M05-2X predicts that Tl2HSeBr (No. 11) (ε_biax = -1.2% in the (001) plane) has a theoretical band gap of 4.5 eV.

r2SCAN gives the Mg-Zr-Ag compound MgZrAg (No. 194) a theoretical band gap of 0.0 eV.

HSE06 gives Pb4SnS3Se2 (No. 44) (ε_biax = -1% in the (100) plane) a theoretical band gap of 0.4 eV.

DD-r2SCANH gives BaCaBi2O4I2 (No. 38) a theoretical band gap of 4.7 eV.

PBEsol predicts that the Ag-Pt compound Ag2Pt5 (No. 139) (in the Ag2Ru5 lattice) has a theoretical band gap of 0.0 eV.

PBEsol predicts that wurtzite gallium arsenide (No. 186) (ε_biax = +3% in the (11-20) plane) has a theoretical band gap of 0.0 eV. Measurements on unstrained GaAs (sphalerite, F-43m) find a band gap of 1.43 eV (at Γ).

DD-r2SCANH gives Ca2AlAsO6 (No. 225) a theoretical band gap of 5.5 eV.

M05 gives quartz-type germanium dioxide a theoretical band gap of 6.5 eV. When it is measured, the band gap is 6.6 eV (hexagonal, quartz type).

revM11 gives the cesium rubidium gold phosphide Cs3RbAu2P2 (No. 6) a theoretical band gap of 5.4 eV.

HSE06 gives Ca2ReNi2 (C2/m) a theoretical band gap of 0.0 eV.

HSE12s gives TaNb2Ru3Ni3Cu3 (No. 2) a theoretical band gap of 0.0 eV.

HSE06 gives Ca6SeS4 (C2/m) a theoretical band gap of 0.9 eV.